First-principles data

1. (0001)-oriented α-Al₂O₃ with a bare surface, band of the antisymmetric C-H stretch of CH3 bonded to N (the lower in wavenumber of 2 such; 2 modes per cell) at the reacting site after the step SiMe2(NMe2)2 → SiMe2(NMe2)* + NMe2*, 1.4 nm² per periodic cell: rev-vdW-DF2 (remark: other bonds also changed, which the equation doesn't show; the product may have lower forms) mean length of the stretching bonds 1.103 Å
2. clean Mo(110) surface, band of the antisymmetric C-H stretch of CH3 bonded to three Mo (one mode per cell) at the reacting site after the step AlMe2(OiPr) → AlMe(OiPr)* + Me*, 1.1 nm² per periodic cell: GGA-PBEsol (remark: the product may have lower forms) mean length of the stretching bonds 1.138 Å
3. β-Si3N4(0001) with 6.0 NH2 and 6.0 NH per nm², band of the free N-H stretch of hydrogen-bonded NH2 bonded to Hf and Si (the lower in wavenumber of 2 such; one mode per cell) at the reacting site before the step N-H* + N-Hf(NH2)3* → (N)2Hf(NH2)2* + NH3 (earlier: HfCl4 binds at N-H and loses Cl as HCl, then NH3 replaces the grafted group's Cl with NH2, releasing HCl (three times)), 1.5 nm² cell: GGA-PBEsol mean length of the stretching bonds 1.028 Å
4. hydroxylated α-cristobalite SiO₂(101) (single silanols, 4.9 OH/nm²), band of the O-H stretch of hydrogen-bonded OH bonded to Hf and Si (one mode per cell) at the reacting site after the step Hf-O-H* + InMe3 → Hf-O-InMe2* + CH4 (earlier: HfCl4 binds at O-H and loses Cl as HCl, then H2O replaces the grafted group's Cl with OH, releasing HCl (three times)), 1.6 nm² per periodic cell: rev-vdW-DF2 (remark: the product may have lower forms) mean length of the stretching bonds 0.983 Å
5. H-terminated Si(100)-(2×1) (one H per dimer atom), band of the C-C stretch of CH bonded to two C and Hf (mixed with the bend of CH bonded to two C and Hf; C-C stretch of CH3 bonded to C; the highest in wavenumber of 3 such; 2 modes per cell) at the reacting site after the step Si-H* + Hf(MeCp)2Me(OMe) → Si-Hf(MeCp)2(OMe)* + CH4, 1.2 nm² per periodic cell: rev-vdW-DF2 (remark: the product may have lower forms) mean length of the stretching bonds 1.419 Å
6. bare monoclinic HfO2(-111), band of the Mo-O stretch of O bonded to Mo (one mode per cell) at the reacting site after the step MoF6 → MoF5* + F*, 1.3 nm² cell: r2SCAN+rVV10 (remark: other bonds also changed, which the equation doesn't show; the product may have lower forms) mean length of the stretching bonds 1.653 Å, Cartesian force constant between the bond's two atoms (along the bond) 54.3 eV/Å²
7. amorphous InGaZnO₄ with 6.9 OH/nm², band of the Ga-O stretch of O bonded to Ga and W (one mode per cell) at the reacting site before the step O-WF5* + H2O → O-WF4(OH)* + HF (earlier: WF6 binds at O-H and loses F as HF), 1.2 nm² per periodic cell: GGA-PBEsol (remark: one small patch, and a learned potential made the glass) mean length of the stretching bonds 1.895 Å
8. clean Ru(0001) surface, band of the Mo-F stretch of F bonded to Mo and Ru (mixed with the skeletal bend at Mo bonded to five F and three Ru; skeletal bend at Ru bonded to F and 9 Ru; the lower in wavenumber of 2 such; one mode per cell) at the reacting site after the step MoF6 → MoF5* + F*, 1.0 nm² per periodic cell: rev-vdW-DF2 (remark: the product may have lower forms) mean length of the stretching bonds 2.122 Å
9. hydroxylated hexagonal La2O3(0001), with 10.0 OH per nm², band of the Hf-O stretch of O bonded to Hf and three La (mixed with the La-O stretch of O bonded to Hf and three La; one mode per cell) at the reacting site after the step O-H* + HfCl4 → O-HfCl3* + HCl, 1.2 nm² cell: r2SCAN+rVV10 (remark: one of several forms of this termination; the product may have lower forms) mean length of the stretching bonds 1.951 Å, Cartesian force constant between the bond's two atoms (along the bond) 15.9 eV/Å², share of the named motion in the band 56 %
10. clean Al(111) surface, band of the Al-O stretch of O bonded to Al and Mo (mixed with the antisymmetric Al-O stretch of O bonded to three Al; one mode per cell) at the reacting site after the step MoO2Cl2 → MoOCl2* + O*, 1.1 nm² per periodic cell: rev-vdW-DF2 (remark: the product may have lower forms) mean length of the stretching bonds 1.804 Å